Computed values

Within PBEsol, spinel SiGe₂N₄ is found to have a volume of 9.4 Å³ per atom.